rev-vdW-DF2 predicts that CH3CHCH2(a) → CH2CHCH2(a) + H(a) on the Ir(211) facet (remark: this method missed its lab check) has an activation barrier from the adsorbed reactant of 0.17 eV and an energy of the transition state relative to the gas-phase reactant of -1.83 eV.
RPBE + transition-state theory with r2SCAN vibrations gives a Si vacancy (V(Si)) in dihafnium silicide (Hf2Si) (No. 140) (remark: the same calculation in r2SCAN missed its lab check on diffusion in compounds; a lower path may exist) a log10 of the defect's own diffusion coefficient in cm²/s at 300 °C (in the basal plane) of -51.0.